First-principles data

formula & case & method & remark & bulk-to-segregation-site energy difference for the solute, substitutional in bulk RuAl as reference (negative = exothermic segregation) [eV] \\
\hline
Mn substituting for Ru at the Σ5 (310)[001] symmetric tilt grain boundary in RuAl with the CsCl structure & substituting for Ru 3.2 Å from the boundary plane, one solute atom per 0.84 nm² & DFT (r2SCAN) & not checked against measurements & 0.17 \\
P substituting for Al at the coincidence interface of RuAl(110) with Ti-terminated TiN(111) & substituting for Al 1.3 Å from the interface plane, one solute atom per 1.64 nm², matched at 13:21 surface cells, rotated by 11.3°, TiN strained by 1.7% and -1.2% & DFT (r2SCAN) & not checked against measurements; an idealized interface, with no sites tried inside the TiN & -0.10 \\
S substituting for Ru at the metastable form of the coincidence interface of RuAl(110) with O-terminated α-quartz SiO2(0001) & substituting for Ru 0.6 Å from the interface plane, one solute atom per 1.26 nm², matched at 10:6 surface cells, rotated by 0°, SiO2 strained by 1.1% and -1% & DFT (r2SCAN) & not checked against measurements; an idealized interface, with no sites tried inside the SiO2; the partner has distorted; the clean interface may be only metastable; a lower, rearranged form isn't counted; the host has moments that may be an artifact; the interface was relaxed in a higher electronic state & -3.55 \\